DFT results

Formula	Symmetry	System	Functional	Remark	Formation energy [eV atom⁻¹]	experiment
SnPbO2	-	two-dimensional crystal	DFT (PBE)	doubtful: it includes the strain energy of another functional's geometry	-1.17	-
monoclinic SnGe5C6	Cm, no. 8	-	SCAN	doubtful: it includes the strain energy of another functional's geometry	0.50	-
rhombohedral CdHfCl6	R3, no. 146	two-dimensional crystal, 1 layer thick	PBE+D3(BJ)	-	-1.63	-
orthorhombic AuTlGa	Imma, no. 74	-	DFT (PBE)	-	-0.07	-
spinel magnesium gallate	-	-	DFT (PBE)	-	-2.13	-
monoclinic Pd2Pt2Si3Ge	Pm, no. 6	-	MACE-MPA-0 (machine-learned potential)	-	-0.58	-
trigonal Bi3YLu2O9	P31m, no. 157	-	SCAN	doubtful: it includes the strain energy of another functional's geometry	-2.52	-
tetragonal TiAu4	I4/m, no. 87	-	SevenNet-0 (machine-learned potential)	-	-0.29	-
hexagonal Ta3Nb2VN6	P-6, no. 174	-	vdW-DF-cx	doubtful: it includes the strain energy of another functional's geometry	-1.32	-
triclinic Hf4S4Te3Se	P1, no. 1	-	r2SCAN+D3(BJ)	-	-1.51	-
triclinic In10SbP3As6	P1, no. 1	-	rSCAN	doubtful: it includes the strain energy of another functional's geometry	-0.35	-
tetragonal WGeSi	I4mm, no. 107	-	WC	doubtful: it includes the strain energy of another functional's geometry	-0.15	-
WReMoS6	-	two-dimensional crystal	DFT (PBEsol)	-	-0.74	-
monoclinic CuAl4	C2/m, no. 12	-	MACE-MPA-0 (machine-learned potential)	-	-0.03	-
monoclinic TaNbN2	Pc, no. 7	-	r2SCAN meta-GGA	-	-1.33	-
CaMgO4	P21/c	-	DFT (PBEsol)	-	-1.86	-
tetragonal W2TaMoGe2Si6	I4mm, no. 107	-	DFT-LDA	doubtful: it includes the strain energy of another functional's geometry	-0.38	-
monoclinic Pb4S2SeTe	C2/m, no. 12	-	revTPSS	-	-0.51	-
trigonal diniobium carbide	P-3m1, no. 164	-	DFT (PBE)	-	-0.55	Nb2C (phase not stated): formation enthalpy = -0.656 eV/atom (298 K)
BaSrTi2Te6	P-6m2	-	DFT (PBE)	-	-1.00	-
monoclinic CrAlB3	Cm, no. 8	-	DFT-LDA	doubtful: it includes the strain energy of another functional's geometry	-0.13	-
AlF3	Cmcm	-	SevenNet-l3i5 (machine-learned potential)	-	-3.59	AlF3 (R-3c): formation enthalpy = -1510.4 kJ/mol (single crystal, 298.15 K, fluorine combustion calorimetry)
Pb2TiSnO6	Amm2	-	DFT-LDA	doubtful: it includes the strain energy of another functional's geometry	-2.02	-
Cd2AlGa3Se8	C2	-	DFT (PBEsol)	-	-0.63	-
orthorhombic Zn4Se3Te	Amm2, no. 38	-	optB88-vdW	-	-0.57	-
orthorhombic WMoSe4	Pmmn, no. 59	-	DFT (PBE)	doubtful: it includes the strain energy of another functional's geometry	-0.58	-
triclinic Ge2SnSiO8	P1, no. 1	-	MACE-MPA-0 (machine-learned potential)	-	-2.01	-
tetragonal NaBiSe2	I41/amd, no. 141	-	SevenNet-l3i5 (machine-learned potential)	-	-0.71	-
trigonal Hg3Zn3Te2SSe3	P31m, no. 157	-	DFT (PBE)	-	-0.36	-
GaBP2	P3m1	-	PET-OMat-S (machine-learned potential)	-	-0.14	-
tetragonal ZrTi4N5	I4/m, no. 87	-	PET-OMat-S (machine-learned potential)	-	-1.75	-
Sc2GaAlO6	Cm	-	DFT (PBEsol)	-	-2.97	-